* TaPt (Pmma), (110) surface, 9.5 Å film: MS0 (remark: doubtful: it includes the strain energy of another functional's geometry) E_surf 2.7 J m-2
* Ti2TaRh3 (P4/mmm), (110) surface, 4.1 Å film: BEEF-vdW work function 4.4 eV
* geikielite (MgTiO3) (R-3), Ag substituting for Ti, 1 in 8: LC-ωPBE total magnetic moment per cell 1 Bohr magnetons, maximum local spin moment 0.449 Bohr magnetons
* EuAuZn2Ge (Fmm2): MACE-MPA-0 (machine-learned potential) elastic stiffness constant C44 30.00 GPa, VRH Poisson's ratio 0.341, aggregate compressional wave velocity VP 3.331 km s⁻¹, polycrystalline shear wave velocity 1.638 km s⁻¹, Debye temperature (elastic) 199.7 K
* MgAu2Bi (P4/mmm), (110) surface, 4.8 Å film: PET-OMat-S (machine-learned potential) E_surf 0.5 J m-2
* Y5ZrSb6 (C2/m): r²SCAN formation energy per atom -1.3 eV per atom
* CuNb2Sb3 (P-4m2): r²SCAN density of states N(E) averaged over approximately EF ± 0.4 eV 0.556 states/eV per atom
* CoNi2Cu (I4/mmm): PBEsol+SOC calculated E_gap 0.0 eV
* MnCoSi2 (P4/mmm), neutral antisite Co on the Si sublattice (Co_Si), 32-atom cell, from the pure elements: r²SCAN formation energy E_f 0.9 eV
* SrAgZn2In (Imm2): SevenNet-0 (machine-learned potential) bulk modulus B0 44 GPa
* BaPd4B (Pnma), Au at the Pd position (Au_Pd) (11-fold site), 1 in 16: r²SCAN density of states N(E) averaged over approximately EF ± 0.4 eV 0.295 states/eV per atom
* LaRhGa (P4/nmm), (100) surface, 8.6 Å film: r²SCAN work function 3.2 eV
* Ge2Si5C5Sn2 (R3m), In substituting for Ge (site 2 of 2), 1 in 6: r2SCAN+rVV10 density of states N(E) averaged over approximately EF ± 0.4 eV 0.154 states/eV per atom
* delta-Ni5Ga3, Pb at the Ga position (Pb_Ga) (next to 4 Ga and 8 Ni), 1 in 12: r2SCAN+SOC density of states N(E) averaged over approximately EF ± 0.4 eV 0.484 states/eV per atom
* Rb3AuI2 (I4/mmm): r2SCAN+D4 (remark: doubtful) hole effective mass mh* harmonically averaged over directions 1.996 m_e
* Ge10Si5C (Pm), Al at the Ge position (Al_Ge) (site 3 of 10), 1 in 20: PET-OMat-S (machine-learned potential) substitution energy -0.1 eV
* Al4NP3 (R3m), (11-20) surface, 5.5 Å film: optB88-vdW (remark: doubtful: it includes the strain energy of another functional's geometry) E_surf 1.0 J m-2
* FeIr5 (Cm), (010) surface, 6.8 Å film: r²SCAN E_surf 3.0 J m-2
* TaW2B4 (Immm), (010) surface, 8.0 Å film: SevenNet-l3i5 (machine-learned potential) E_surf 3.0 J m-2
* AuCu (Pm-3m), (110) surface, 6.5 Å film: PBEsol E_surf 1.3 J m-2
* Mn3Al10 (P63/mmc), Co at the Al position (Co_Al) (12-fold site), 1 in 20: PET-OMat-S (machine-learned potential) substitution energy 0.1 eV
* BaIrNiAs2 (I-4m2), (100) surface, 6.0 Å film: HSE06 (remark: doubtful: it includes the strain energy of another functional's geometry) E_surf 0.7 J m-2
* Ag2PdSnF8 (P-1), (110) surface, 7.5 Å film: vdW-DF-cx (remark: doubtful: it includes the strain energy of another functional's geometry) E_surf 0.3 J m-2
* Zr4AuN3 (P63/mmc), C substituting for N (site 2 of 2), 1 in 18: HSE06 density of states N(E) averaged over approximately EF ± 0.4 eV 0.310 states/eV per atom
* GdNi4In (F-43m): PBEsol V/N 14 Å3/atom
* Mg2SiO4 (P-3m1), Ga substituting for Mg (site 1 of 2), 1 in 12: vdW-DF-cx (remark: doubtful: it includes the strain energy of another functional's geometry) substitution energy 4.4 eV
* AuTlS2 (P4/mbm): HISS+SOC calculated E_gap 1.0 eV
* In4Al3As4Sb3 (Imm2), neutral As monovacancy (V_As) (site 3 of 4), 28-atom cell, from the pure elements: SevenNet-l3i5 (machine-learned potential) formation energy E_f 1.8 eV
* Au4CuInSn6 (R3), neutral Sn monovacancy (V_Sn) (site 1 of 2), 24-atom cell, from the pure elements: r2SCAN+SOC (remark: doubtful: it includes the strain energy of another functional's geometry) formation energy E_f 0.1 eV
* BaPdAg2In4 (R-3m): r2SCAN+SOC (remark: doubtful: it includes the strain energy of another functional's geometry) formation energy per atom -0.4 eV per atom
* FeCoPt2 (I4/mmm): SevenNet-l3i5 (machine-learned potential) lowest zone-center optical phonon frequency (negative if imaginary) -94.73 cm^-1
* MgCdZn4O6 (C2/m), (100) surface, 13.0 Å film: MACE-MPA-0 (machine-learned potential) E_surf 0.7 J m-2